Relaxed structures from a DFT study of gaseous Cu(acac)(NCMe); name: (acetonitrile)(acetylacetonato)copper

They can include metastable forms and fragments. An ion may have rearranged or come apart. Learned potentials proposed many of the starting structures.

The anion of Cu(acac)(NCMe) (7 C, 1 Cu, 10 H, 1 N and 2 O atoms, charge -1, doublet), relaxed in ωB97X-D3(BJ):
21
pbc="F F F"
Cu -0.352 -1.362 -1.078
C 0.871 1.292 2.448
C 0.436 0.815 1.061
O 0.283 -0.413 0.919
C 0.247 1.813 0.058
C -0.142 1.572 -1.274
C -0.293 2.772 -2.202
O -0.389 0.457 -1.812
H 0.126 0.956 3.187
H 1.827 0.81 2.704
H 0.985 2.384 2.516
H 0.421 2.852 0.345
H -0.072 3.729 -1.706
H -1.322 2.794 -2.593
H 0.382 2.644 -3.063
C -0.499 -3.856 0.544
C -0.479 -3.305 -0.892
N -0.505 -4.032 -1.89
H 0.368 -3.47 1.103
H -1.399 -3.49 1.066
H -0.493 -4.962 0.559
